First-principles data

crystal & symmetry & case & functional & remark & result \\
\hline
rs-GaN doped with 8.33 cation% Mg and 8.33 anion% O & - & zero pressure, one Ga$_{44}$Mg$_{4}$N$_{44}$O$_{4}$ SQS & DFT-LDA & not checked against measurements & a-axis length 4.188 Å \\
layered hexagonal (held flat) GaN with Ge on 18.8% of the cation sites and compensating vacancies on 6.25% of the cation sites & - & stress-free, one quasi-random Ga36Ge9N48 cell & DFT-LDA & not checked against measurements & a-axis length 3.264 Å; unit-cell edge c 4.642 Å \\
(In, F) co-doped rutile TiO$_{2}$ with 2 In replacing Ti and 2 F replacing O in 8 formula units & - & lowest arrangement found, stress-free, space group Amm2, the ideal rutile cell's axes a ≤ b & DFT (PBEsol) & not checked against measurements & unit-cell dimension a 4.705 Å; lattice parameter b 4.705 Å; cell parameter along the c axis 3.048 Å; V$_{cell}$/Z 33.67 Å³; largest cell-angle deviation Δθ$_{max}$ from 90° 3.6 degrees \\
zb-AlN:B with B on 25% of cation sites & - & zero pressure, one Al$_{36}$B$_{12}$N$_{48}$ SQS & r2SCAN+rVV10 & not checked against measurements & a-axis length 4.187 Å \\
Ge-substituted anatase TiO$_{2}$ (2 Ge on Ti sites per 8 formula units) & - & C2/m, one SQS, σ$_{ij}$ = 0, ideal anatase frame with a ≤ b & r2SCAN+rVV10 & not checked against measurements & unit-cell dimension a 3.741 Å; lattice parameter b 3.754 Å; cell parameter along the c axis 9.490 Å; V$_{cell}$/Z 33.31 Å³; largest cell-angle deviation Δθ$_{max}$ from 90° 0.2 degrees \\
Hf2Ag & I4/mmm & - & r2SCAN meta-GGA & - & unit cell dimension a 3.206 Å; unit-cell edge length c 11.940 Å \\
zb-Zn$_{0.67}$Mg$_{0.33}$O:Sr with Sr on 8.33% of cation sites & - & zero pressure, one Zn$_{28}$Mg$_{16}$Sr$_{4}$O$_{48}$ SQS & DFT (PBEsol) & not checked against measurements & a-axis length 4.624 Å \\
polar orthorhombic (Pca21) HfO$_{2}$ with Gd on 6.25% of the cation sites and compensating vacancies on 1.56% of the O sites & - & (111) film, +3% biaxial strain, one Hf$_{30}$Gd$_{2}$O$_{63}$ SQS & DFT-LDA & not checked against measurements & a-axis length 5.257 Å; lattice constant b 5.063 Å; unit-cell edge c 5.075 Å \\
(W, N) co-doped rutile TiO$_{2}$ with 1 W replacing Ti and 2 N replacing O in 8 formula units & - & lowest-energy config. found, stress = 0, SG Cm, ideal rutile axes, a ≤ b & r2SCAN+rVV10 & not checked against measurements & unit-cell dimension a 4.620 Å; lattice parameter b 4.620 Å; cell parameter along the c axis 2.968 Å; V$_{cell}$/Z 31.67 Å³; largest cell-angle deviation Δθ$_{max}$ from 90° 0.7 degrees \\
AlN constrained to the flat-layered hexagonal structure with Sc (16.7% of total cations) segregated to every second cation layer along [0001] & - & no applied stress or strain, modeled with an Al$_{40}$Sc$_{8}$N$_{48}$ cell & r2SCAN meta-GGA & - & a-axis length 3.365 Å; unit-cell edge c 4.219 Å \\
perovskite SrTiO$_{3}$ with 3 Sr replaced by Ca in a supercell of 8 formula units & - & single SQS realization in space group Pm, no external stress, a ≤ b ≤ c in the pseudocubic frame & DFT-LDA & not checked against measurements & unit-cell dimension a 3.817 Å; lattice parameter b 3.829 Å; cell parameter along the c axis 3.833 Å; V$_{cell}$/Z 56.02 Å³ \\
GaN constrained to the flat-layered hexagonal structure with Sc (50% of total cations) segregated to every second cation layer along [0001] & - & no applied stress or strain, modeled with a Ga$_{24}$Sc$_{24}$N$_{48}$ cell & r2SCAN meta-GGA & - & a-axis length 3.546 Å; unit-cell edge c 4.487 Å \\